Q: What does r2SCAN give for an In atom occupying a Mg lattice site in MgSnSb$_{2}$ [I-42d] (1/10 substitution)?
A: The lattice parameter a is 6.571 Å, the cell length c is 13.00 Å, the ⟨d$_{NN}$⟩ (dopant site, 4-fold coordination) is 2.862 Å and the atomic volume change ΔΩ/Ω$_{0}$ is 0.927 %.

Q: What does PBEsol give for the (010) surface of Sn3Si6C [Imm2] (3.9 Å film)?
A: The surface energy per unit area is 0.8 J m⁻².

Task: estimate the EAM (force field) result for ZrTiPd [I4mm] (remark: doubtful: it relaxed to a cell whose proportions differ from the given one's by over 8%).
Answer: min. optical phonon freq. at Γ (imag. as negative) 154.1 1/cm

Task: estimate the GAM result for Tl$_{2}$MnBr$_{6}$ [Fm-3m].
Answer: net magnetic moment μ 0.3 μB per atom

Q: What does LDA give for a neutral Te vacancy defect (site 1 of 3) in Hf$_{2}$TiTe$_{6}$ [P-3m1] (36 atoms/cell)?
A: The density of states within about 0.4 eV of the Fermi energy is 0.472 states/eV per atom.

Q: What does PBEsol give for CaPt$_{3}$P [C2/m]?
A: The density of states within about 0.4 eV of the Fermi energy is 0.408 states/eV per atom.

Q: What does LDA give for a neutral Ag-on-Sn antisite defect (AgSn) in Ag₂CuSe₄Sn [I-42m] (32-atom simulation cell)?
A: The density of states within about 0.4 eV of the Fermi energy is 0.551 states/eV per atom.

Task: estimate the WC result for a neutral Sn vacancy defect (6-fold site) in MgZnSnO$_{4}$ [Cm] (28 atoms/cell).
Answer: total spin magnetic moment of the cell 4 μB and largest atomic spin magnetic moment 0.693 μB